Calculated properties

TiN gate on 2.1 nm HfO₂ over a 0.5 nm SiO₂ interfacial layer (2 N incorporated in the O plane, 4 Hf in the contact plane, 2 of the second-plane sites vacant) / VASP (PBE) / VT: -0.206 V / log₁₀(J_gate): -1.86 A/cm² / channel charge per unit area: 16.7 10¹²/cm² / EWF: 3.99 eV
WC/HfO₂ (2.1 nm)/SiO₂ (0.5 nm) with 1 Sc in the cap plane and 3 C in the oxygen plane / drift-diffusion with the PBEsol/HSE06 barrier / VT: 0.535 V / channel charge per unit area: 2.67 10¹²/cm²
HfN/HfO₂ (2.83 nm)/SiO₂ (0.5 nm) gate stack with 1 Al in the cap plane and 2 C plus 1 N in the oxygen plane / drift-diffusion with the PBEsol/HSE06 barrier / VT: 0.404 V / channel charge per unit area: 4.24 10¹²/cm²
TiC/HfO₂ (1.8 nm)/SiO₂ (0.7 nm) with 3 N in the oxygen plane and 4 Al in the contact plane / VASP (PBE) / VT: -0.0492 V / channel charge per unit area: 12.0 10¹²/cm² / EWF: 4.16 eV
TaC electrode on a dielectric bilayer of 2.5 nm HfO₂ and 0.5 nm SiO₂ with 1 scandium, 3 carbon and 2 tungsten atoms in the capping, oxygen and contact planes respectively / VASP (PBE) / VT: 0.515 V / log₁₀(J_gate): -7.16 A/cm² / channel charge per unit area: 2.74 10¹²/cm² / EWF: 4.72 eV